First-principles data

orthorhombic AlRuZr (space group Cmcm)
functional: r2SCAN
mean Bader basin volume V_Bader of Zr: 14.5 Å3
mean Bader basin volume V_Bader of Ru: 27.4 Å3
mean Bader basin volume V_Bader of Al: 9.5 Å3

monoclinic NdPr2Ce3N6 (space group C2/m)
functional: r2SCAN
mean Bader basin volume V_Bader of Ce: 17.8 Å3
mean Bader basin volume V_Bader of Pr: 18.8 Å3
mean Bader basin volume V_Bader of Nd: 18.1 Å3
mean Bader basin volume V_Bader of N: 15.4 Å3

CoNi5 (space group P-6m2)
functional: r2SCAN
mean Bader basin volume V_Bader of Co: 10.3 Å3
mean Bader basin volume V_Bader of Ni: 10.6 Å3

hexagonal Zr2Sc6Y (space group P-6m2)
functional: r2SCAN
mean Bader basin volume V_Bader of Y: 29.8 Å3
mean Bader basin volume V_Bader of Sc: 21.2 Å3
mean Bader basin volume V_Bader of Zr: 34.4 Å3

tetragonal Ni9Hf2As (space group P4/mmm)
functional: r2SCAN
mean Bader basin volume V_Bader of Hf: 11.8 Å3
mean Bader basin volume V_Bader of Ni: 11.9 Å3
mean Bader basin volume V_Bader of As: 14.4 Å3

tetragonal Be2RaN2 (space group I4/mcm)
functional: r2SCAN
mean Bader basin volume V_Bader of Ra: 28.0 Å3
mean Bader basin volume V_Bader of Be: 1.8 Å3
mean Bader basin volume V_Bader of N: 19.9 Å3

cubic Ga4Ni4Y3 (space group I-43m)
functional: r2SCAN
mean Bader basin volume V_Bader of Y: 16.8 Å3
mean Bader basin volume V_Bader of Ni: 15.2 Å3
mean Bader basin volume V_Bader of Ga: 20.2 Å3

monoclinic Bi2MoO10Te2 (space group C2/c)
functional: r2SCAN+rVV10
mean Bader basin volume V_Bader of Bi: 17.6 Å3
mean Bader basin volume V_Bader of Mo: 8.9 Å3
mean Bader basin volume V_Bader of Te: 17.1 Å3
mean Bader basin volume V_Bader of O: 13.6 Å3